First-principles data

LiCuGa2Se2S2 [C2, no. 5], -1.2% biaxial strain in the (010) plane by PET-OMat-S+D3(BJ) (machine-learned potential) -> volume per atom 20.2 Å³/atom
Sn6Si3Ge [R3m], -1% uniaxial strain along [11-20] by r²SCAN -> lowest zone-center optical phonon frequency (negative if imaginary) 31.83 cm-1